First-principles data

* non-crystalline In–Ga–Zn oxide with [In]:[Ga]:[Zn] = 5:1:3, O atom (bonded to 1 In and 2 Zn; 3.34 Å from the defect) at an O vacancy holding one H (charge -1; as H on metal; the missing O was bonded to 1 Ga and 2 Zn; nearest metals In at 1.6 Å, In at 1.8 Å, Zn at 1.9 Å, Zn at 3.5 Å and In at 3.6 Å): r2SCAN (remark: not checked against measurements; a learned potential made the glass; it may ionize in a larger cell; metals trap two of the electrons, and in HSE06 such forms are almost never as stable as charge +1; without the cell's charged background, about 0.2 eV higher per unit of positive charge; with the core hole its sign may differ) O 1s BE shift (initial state only) vs. mean O BE of the defect-free film -0.66 eV, ΔEB(O 1s, initial state) with respect to the same site in the defect-free cell -0.08 eV
* InP [F-43m], Zr solute atom at an In lattice site, coherent TB on (111),, rotational twin, charge state +1: r2SCAN (VASP) Bader charge of Zr at the site nearest the fault plane 1.8 e, closest zirconium–phosphorus contact at the position nearest the plane of the fault 2.531 Å, Zr off-site displacement (site nearest the fault plane) 0.01 Å, Bader charge on Zr in the bulk-like region far from the fault 1.9 e, shortest nearest-neighbour distance d(Zr–P) at a site remote from the fault 2.539 Å, Zr off-site displacement (far from the fault plane) 0.00 Å
* interstitial H in non-crystalline In-Zn oxide of metal ratio In:Zn = 1:2, averaged over samples: HSE06 (remark: a learned potential made the glass; not checked against measurements; the RPA puts such levels lower in energy) (+1/-1) transition level below the conduction band minimum (most stable site for each charge state, hydride only for charge -1) -1.09 eV
* loss of the CH3C(CH2)C(CH2)CH2 ligand from Ru(CH3C(CH2)C(CH2)CH2)* to the Ru(10-15) surface, leaving Ru*: optB88-vdW//rev-vdW-DF2 (remark: the same calculation in rev-vdW-DF2 missed its lab check; the saddle has no imaginary mode on a rigid slab; the barrier may be far too high, as the path may not begin at the reactant's lowest pose) forward barrier Ea,fwd, referenced to the adsorbed reactant 0.85 eV